| Crystal | Space group | System | Method | V/N [Å^3/atom] |
|---|---|---|---|---|
| TaNbCN | Pmm2 | uniaxially strained by +2% along [010] | PBE | 11 |